When a neutral vacant calcium site in calcium zirconium oxide (CaZrO3) in No. 161 (Ca-rich limit) is calculated with r²SCAN, the formation energy is 10.08 eV.
When a neutral vacant iridium site in calcium iridium silicide (Ca2Ir2Si) in No. 15 (Ir-rich limit) is calculated with r²SCAN, the formation energy is 2.49 eV.
When a neutral vacant titanium site in rock-salt TiC (Ti-rich limit) is calculated with r²SCAN, the formation energy is 6.82 eV.
When a neutral vacant zinc site in Ca-Zn-Sn compound CaZnSn in No. 186 (Zn-rich limit) is calculated with r²SCAN, the formation energy is 0.85 eV.
When a neutral vacant barium site in six-layer hexagonal BaRuO3 (Wyckoff position 4f (1/3, 2/3, 0.09), Ba-rich conditions) is calculated with r²SCAN, the formation energy is 6.21 eV.
We ran r²SCAN on a neutral vacant germanium site in La3CuGeS7 in No. 173 (Ge-rich limit) and found that its formation energy is 3.89 eV.
We ran r²SCAN on a neutral vacant oxygen site in sinoite (Si2ON2) (O-rich limit) and found that its formation energy is 5.94 eV.
We ran r2SCAN+rVV10 on a neutral vacant oxygen site in lead titanium oxide (Pb15TiO17) in No. 25 (2g site at (0, 0.19, 0.78), under O-rich conditions) and found that its formation energy is 3.77 eV.
When a neutral vacant oxygen site in Sr6YFe(BO3)6 in No. 148 (at (0.05, 0.16, 0.39), Wyckoff 18f, μ_O at the O-rich limit) is calculated with r2SCAN+U, the formation energy is 4.59 eV.
We ran r2SCAN+U on a neutral Mo vacancy in AlMoO3 in P21/m (Mo-rich) and found that its formation energy is 2.78 eV.
We ran r²SCAN on a neutral vacant germanium site in calcium tin germanide (Ca2SnGe2) in No. 127 (Ge-rich limit) and found that its formation energy is 0.67 eV.
When a neutral vacant oxygen site in Ruddlesden–Popper NaPrTiO4 (4f site (0.75, 0.25, 0.26), under O-rich conditions) is calculated with r²SCAN, the formation energy is 6.01 eV.
When a neutral vacant silicon site in praseodymium copper silicide (PrCuSi) in No. 194 (Si-rich limit) is calculated with r²SCAN, the formation energy is 2.69 eV.
We ran r2SCAN+rVV10 on a neutral vacant titanium site in 1T-TiS2 in No. 164 (Ti-rich limit) and found that its formation energy is 6.51 eV.
When a neutral vacant cadmium site in Cd4Te3Se in No. 25 (1a site (0, 0, 0), Cd-rich conditions) is calculated with r2SCAN+rVV10, the formation energy is 2.77 eV.
When a neutral vacant antimony site in indium gallium antimonide (In3GaSb4) in No. 215 (Sb-rich limit) is calculated with r2SCAN+rVV10, the formation energy is 2.60 eV.
We ran r²SCAN on a neutral S vacancy in AlMo4S8 in F-43m (site 16e at 0.63 0.63 0.63, S-rich) and found that its formation energy is 3.89 eV.
We ran r²SCAN on a neutral vacant ruthenium site in titanium ruthenium oxide (TiRu3O8) in No. 71 (4f site (0.26, 0.5, 0), under Ru-rich conditions) and found that its formation energy is 3.57 eV.
We ran r²SCAN on a neutral vacant barium site in barium bismuth indium oxide (Ba4BiInO8) in No. 65 (4j site at (0, 0.15, 0.5), Ba-rich conditions) and found that its formation energy is 8.15 eV.
When a neutral vacant vanadium site in Heusler Co2VAl (V-rich limit) is calculated with r²SCAN (remark: ends as Co on V's site beside a vacancy of Co), the formation energy is 3.10 eV.
We ran r²SCAN on a neutral vacant potassium site in K3Lu(PO4)2 in No. 147 (1a site (0, 0, 0), K-rich conditions) and found that its formation energy is 4.92 eV.
We ran r²SCAN on a neutral vacant germanium site in Be2Ge2As3P in No. 5 (Ge-rich limit) (remark: ends as As on Ge's site beside a vacancy of As) and found that its formation energy is 2.28 eV.
We ran r²SCAN on a neutral vacant mercury site in wurtzite-stannite Cu2HgGeS4 in No. 31 (Hg-rich limit) and found that its formation energy is 0.70 eV.
We ran r²SCAN on a neutral O vacancy in CuZnTi(PO4)3 in R3c (site 18b at 0.13 0.47 0.12, O-rich) and found that its formation energy is 1.12 eV.